Measurements on RbCdBr3 (NH4CdCl3 type, Pnma) find a density of 4.68 g/cm³. We ran GGA-PBEsol on RbCdBr$_3$ (rubidium cadmium tribromide) in #221 and found that its lattice constant a is 5.450 Å, its density is 4.488 g/cm³ and its mean distance to the nearest neighbour is 2.951 Å.

When B27-titanium monoboride is calculated with GGA-PBEsol, the density of states within about 0.4 eV of the Fermi level is 0.531 states/eV per atom.